When neutral As_i in In2Al2AsSb3 (space group P1, No. 1) (32-atom cell) is calculated with HSE06 hybrid DFT, the largest host-atom relaxation distance is 1.278 Å.
We ran HSE06 hybrid DFT on neutral v_C (next to 2 Ti and 4 V) in TiVC (space group I-4m2, No. 119) (30-atom cell) (remark: doubtful: the average over energy may be far from the value at the Fermi level itself, and can even change the other way) and found that its N(E) within ~0.4 eV of E_F is 0.433 states/eV per atom.
When CaZn3Ge2 (space group C2/m, No. 12) is calculated with r2SCAN meta-GGA, the length of lattice vector a is 16.02 Å, the lattice parameter b is 4.072 Å, the c-axis lattice parameter is 7.572 Å, the crystallographic density D_x is 5.663 g/cm³, the average nearest-neighbor distance is 2.603 Å and the conventional unit cell angle β is 115.1 degrees.
We ran r2SCAN meta-GGA on a neutral Ga-on-Ir antisite in ZrIrGa2 (space group Cmcm) (32-atom cell) and found that its mean outward displacement of first-shell atoms from the defect site is 0.069 Å and its largest host-atom relaxation distance is 0.129 Å.